Simulation summary

## Al₄Cu₃PdLa₂ (space group #115), Si on the Al site (SiAl) (site 1 of 3), site fraction 1/16
HSE06 results
density of states within about 0.4 eV of the Fermi level: 0.524 states/eV per atom

## MnCuCs₂Cl₆(100) surface (space group #139), thickness t = 10.8 Å
r2SCAN+rVV10 results
electron affinity: 5.75 eV

## ZnMg₂O₃ (space group #65), In on the Mg site (InMg) (site 1 of 3), site fraction 1/16
PBEsol results
theoretical widest gap near the Fermi level: 1.782 eV
theoretical gap between filled and empty levels: 0.000 eV

## GdCu2In (space group Fm-3m)
r2SCAN results
magnetic moment: 1.77 μB/atom

## Al₂PSb (space group #8), As on the Sb site (AsSb) (site 1 of 3), 11.1% As-doped
HSE12s results
theoretical widest gap near the Fermi level: 1.416 eV
theoretical gap between filled and empty levels: 1.416 eV

## WNb₂TaSe₈ (space group #25), neutral interstitial O atom (Oᵢ), supercell size: 24 atoms
N12 results
remark: doubtful: the cells may differ in a second way, such as a distortion that only some of them made, so their differences needn't come from the stated change
density of states within about 0.4 eV of the Fermi level: 0.458 states/eV per atom

## Al₂InScN₄(112̄0) surface (space group #156), thickness t = 8.3 Å
r2SCAN results
surface energy: 1.51 J/m2

## AuCuIn, (001) film, about 14 Å thick (on the ordered crystal's own axes), with Pd for the outermost In
HISS results
theoretical band gap: 0.00 eV

## L12 Pt₃Ti (space group #221), Co on the Ti site (CoTi), site fraction 1/8
PBEsol results
remark: doubtful
density of states within about 0.4 eV of the Fermi level: 0.584 states/eV per atom

## H4NI (space group P4/nmm)
r2SCAN+rVV10 results
theoretical widest gap near the Fermi level: 4.179 eV
theoretical gap between filled and empty levels: 4.179 eV

## CuBSSe (space group Cc), Br substituting for S, 1 in 10
vdW-DF2 results
net spin moment of the cell: 1 μB
largest spin moment on one atom: 0.304 μB

## InSeF (space group #12), 2D sheet, 1 monolayer
rev-vdW-DF2 results
theoretical band gap: 1.77 eV

## NbPdGa (space group I4mm), (110) surface, 10.2 Å film
HISS results
remark: doubtful: it includes the strain energy of another functional's geometry
surface energy: 2.00 J/m2

## NiCoAs (space group #62)
HSE06 results
density of states within about 0.4 eV of the Fermi level: 0.273 states/eV per atom

## HgCdGeSiP₄ (space group #82)
r2SCAN results
hole mass (harmonic mean over directions): 0.248 m_e
shear modulus (Hill average): 42.23 GPa
Young's modulus (Hill average): 107.6 GPa
elastic constant C11: 120.8 GPa
elastic constant C12: 57.50 GPa
elastic constant C13: 62.39 GPa

## Ag7In3 (space group C2/m), (110) surface, 8.1 Å film
WC results
work function: 4.16 eV

## dicalcium nitride hydride (Ca₂NH) (space group #166), (112̄0) surface, thickness t = 10.6 Å
HSE06 results
theoretical smallest direct gap: 2.014 eV

## CoNi3Cu4 (space group P-4m2), neutral Cu-on-Co antisite, 32-atom cell
r2SCAN results
mean outward shift of the defect site's first shell of neighbours: 0.000 Å
largest shift of a host atom: 0.027 Å

## HfAu5 (space group Cmmm), (010) surface, 12.0 Å film
r2SCAN+SOC results
work function: 5.02 eV

## MoWTa₂N₄ (space group #156)
r2SCAN results
lattice constant a: 2.882 Å
lattice constant c: 11.61 Å

## Cu₂Pt₃Ca (space group #191), neutral antisite Ca on the Cu sublattice (CaCu), supercell size: 36 atoms
r2SCAN results
density of states within about 0.4 eV of the Fermi level: 0.465 states/eV per atom

## Ni₂Se₃(101̄1) surface (space group #167), thickness t = 10.0 Å
LDA results
density of states within about 0.2 eV of the Fermi level: 0.606 states/eV per atom

## ZnCs₂Si (space group #63), neutral Si vacancy (VSi), 32-atom cell, chemical potentials of the pure elements
PBEsol results
remark: doubtful
formation energy: 1.55 eV

## MoHfSb₄ (space group #8), Sn on the Sb site (SnSb) (next to 3 Hf and 2 Mo), site fraction 1/32
r2SCAN results
substitution energy: 0.59 eV